Computed values

scalar-relativistic Hartree-Fock predicts that a neutral N atom interacting with a neutral Kr atom in vacuum (lowest-lying state found, measured from the free-atom dissociation limit) (remark: not checked against measurements) has an interaction energy at a separation of 1.5 Å of 7.686 eV, an interaction energy at a separation of 1.6 Å of 6.345 eV, an interaction energy at a separation of 1.8 Å of 4.963 eV, an interaction energy at a separation of 2 Å of 2.923 eV, an interaction energy at a separation of 2.2 Å of 1.641 eV and an interaction energy at a separation of 2.4 Å of 0.895 eV.
scalar-relativistic r²SCAN predicts that a neutral Zr atom interacting with a neutral Lu atom in vacuum (lowest-lying state found, measured from the free-atom dissociation limit) (remark: not checked against measurements) has an interaction energy at a separation of 0.35 Å of 9580.2 eV, an interaction energy at a separation of 0.4 Å of 6560.1 eV, an interaction energy at a separation of 0.45 Å of 4618.8 eV, an interaction energy at a separation of 0.5 Å of 3281.9 eV, an interaction energy at a separation of 0.6 Å of 1706.5 eV and an interaction energy at a separation of 0.7 Å of 961.5 eV.
scalar-relativistic ωB97M-V predicts that a neutral He atom interacting with a neutral Ga atom in vacuum (lowest-lying state found, measured from the free-atom dissociation limit) (remark: not checked against measurements) has an interaction energy at a separation of 1.3 Å of 4.036 eV, an interaction energy at a separation of 1.4 Å of 2.852 eV, an interaction energy at a separation of 1.5 Å of 2.048 eV, an interaction energy at a separation of 1.6 Å of 1.487 eV, an interaction energy at a separation of 1.8 Å of 0.792 eV and an interaction energy at a separation of 2 Å of 0.417 eV.
scalar-relativistic ωB97M-V predicts that a neutral He atom interacting with a neutral Si atom in vacuum (lowest-lying state found, measured from the free-atom dissociation limit) (remark: not checked against measurements) has an interaction energy at a separation of 2 Å of 0.213 eV, an interaction energy at a separation of 2.2 Å of 0.095 eV, an interaction energy at a separation of 2.4 Å of 0.035 eV and an interaction energy at a separation of 2.6 Å of 0.006 eV.
scalar-relativistic ωB97M-V predicts that a neutral Be atom interacting with a neutral Cs atom in vacuum (lowest-lying state found, measured from the free-atom dissociation limit) (remark: not checked against measurements) has an interaction energy at a separation of 0.9 Å of 87.53 eV, an interaction energy at a separation of 1 Å of 61.59 eV, an interaction energy at a separation of 1.1 Å of 43.61 eV, an interaction energy at a separation of 1.2 Å of 30.84 eV, an interaction energy at a separation of 1.3 Å of 21.83 eV and an interaction energy at a separation of 1.4 Å of 15.57 eV.
scalar-relativistic MP2 gives a neutral Mg atom interacting with a neutral V atom in vacuum (lowest-lying state found, measured from the free-atom dissociation limit) (remark: not checked against measurements) an interaction energy at a separation of 0.45 Å of 820.3 eV, an interaction energy at a separation of 0.5 Å of 599.0 eV, an interaction energy at a separation of 0.6 Å of 345.6 eV, an interaction energy at a separation of 0.7 Å of 219.3 eV, an interaction energy at a separation of 0.9 Å of 99.77 eV and an interaction energy at a separation of 1 Å of 64.91 eV.
scalar-relativistic ωB97M-V gives a neutral Cu atom interacting with a neutral Xe atom in vacuum (lowest-lying state found, measured from the free-atom dissociation limit) (remark: not checked against measurements) an interaction energy at a separation of 0.7 Å of 735.2 eV, an interaction energy at a separation of 0.8 Å of 445.0 eV, an interaction energy at a separation of 0.9 Å of 269.7 eV, an interaction energy at a separation of 1 Å of 165.6 eV, an interaction energy at a separation of 1.1 Å of 103.9 eV and an interaction energy at a separation of 1.2 Å of 66.65 eV.
scalar-relativistic r²SCAN gives a neutral Sr atom interacting with a neutral Ba atom in vacuum (lowest-lying state found, measured from the free-atom dissociation limit) (remark: not checked against measurements) an interaction energy at a separation of 3.75 Å of -0.134 eV.
scalar-relativistic MP2 predicts that a neutral Be atom interacting with a neutral Mg atom in vacuum (lowest-lying state found, measured from the free-atom dissociation limit) (remark: not checked against measurements) has an interaction energy at a separation of 0.6 Å of 102.0 eV, an interaction energy at a separation of 0.7 Å of 63.02 eV, an interaction energy at a separation of 1.5 Å of 6.239 eV, an interaction energy at a separation of 1.6 Å of 4.806 eV, an interaction energy at a separation of 1.8 Å of 2.885 eV and an interaction energy at a separation of 2 Å of 1.785 eV.
scalar-relativistic r²SCAN gives a neutral N atom interacting with a neutral Ag atom in vacuum (lowest-lying state found, measured from the free-atom dissociation limit) (remark: not checked against measurements) an interaction energy at a separation of 1.6 Å of 0.464 eV, an interaction energy at a separation of 1.8 Å of -1.010 eV and an interaction energy at a separation of 2 Å of -1.331 eV.
scalar-relativistic ωB97M-V predicts that an isolated pair of neutral C and Mg atoms (lowest electronic state found, relative to the separate atoms) (remark: not checked against measurements) has an interaction energy at a separation of 0.3 Å of 807.8 eV, an interaction energy at a separation of 0.35 Å of 570.5 eV, an interaction energy at a separation of 0.4 Å of 408.9 eV, an interaction energy at a separation of 0.45 Å of 297.6 eV, an interaction energy at a separation of 0.5 Å of 219.8 eV and an interaction energy at a separation of 0.6 Å of 125.9 eV.
scalar-relativistic ωB97M-V gives an isolated neutral O–O atom pair (lowest-lying state found, measured from the free-atom dissociation limit) (remark: not checked against measurements) an interaction energy at a separation of 0.07 Å of 8411.6 eV, an interaction energy at a separation of 0.1 Å of 5022.6 eV, an interaction energy at a separation of 0.125 Å of 3524.6 eV, an interaction energy at a separation of 0.15 Å of 2582.7 eV, an interaction energy at a separation of 0.2 Å of 1525.3 eV and an interaction energy at a separation of 0.25 Å of 995.0 eV.
scalar-relativistic r²SCAN predicts that a neutral H atom interacting with a neutral Rb atom in vacuum (lowest-lying state found, measured from the free-atom dissociation limit) (remark: not checked against measurements) has an interaction energy at a separation of 1.2 Å of 5.594 eV, an interaction energy at a separation of 1.3 Å of 3.654 eV, an interaction energy at a separation of 1.4 Å of 2.191 eV, an interaction energy at a separation of 1.5 Å of 1.076 eV, an interaction energy at a separation of 1.6 Å of 0.228 eV and an interaction energy at a separation of 1.8 Å of -0.886 eV.
scalar-relativistic r²SCAN predicts that a neutral Sn atom interacting with a neutral Sb atom in vacuum (lowest-lying state found, measured from the free-atom dissociation limit) (remark: not checked against measurements) has an interaction energy at a separation of 2.4 Å of -2.051 eV.
scalar-relativistic Hartree-Fock predicts that a neutral Ti atom interacting with a neutral La atom in vacuum (lowest-lying state found, measured from the free-atom dissociation limit) (remark: not checked against measurements) has an interaction energy at a separation of 0.3 Å of 7846.2 eV, an interaction energy at a separation of 0.35 Å of 5305.8 eV, an interaction energy at a separation of 0.4 Å of 3748.7 eV, an interaction energy at a separation of 0.45 Å of 2722.2 eV, an interaction energy at a separation of 0.5 Å of 1976.6 eV and an interaction energy at a separation of 0.6 Å of 1074.9 eV.
scalar-relativistic ωB97M-V predicts that a neutral Ti atom interacting with a neutral Zn atom in vacuum (lowest-lying state found, measured from the free-atom dissociation limit) (remark: not checked against measurements) has an interaction energy at a separation of 0.5 Å of 1151.1 eV, an interaction energy at a separation of 0.6 Å of 605.5 eV, an interaction energy at a separation of 0.7 Å of 346.3 eV, an interaction energy at a separation of 0.8 Å of 211.9 eV, an interaction energy at a separation of 0.9 Å of 134.7 eV and an interaction energy at a separation of 1 Å of 86.69 eV.